Calculated properties

crystal	symmetry	system	theory	remark	²⁷Al Fermi contact coupling A_iso [MHz]	²⁷Al dipolar hyperfine coupling b (A_∥ = a_iso + 2b) [MHz]
α-Al2O3	R-3c	Li on Al's site, charge -1, spin 1/2, about C1 symmetry, nucleus: Al with 6 O at 1.86 to 2.01 Å, 2.01 Å from the atom with the most spin	r²SCAN on HSE06 geometries	the isotropic part lacks core polarization	-10.6	0.66
w-aluminum nitride	-	B_Al–Li_Al pair, charge 0, spin 1, about C1 symmetry, nucleus: Al with 4 N at 1.87 to 1.91 Å, 4.57 Å from the atom with the most spin	r²SCAN on HSE06 geometries	the isotropic part lacks core polarization	-12.1	0.35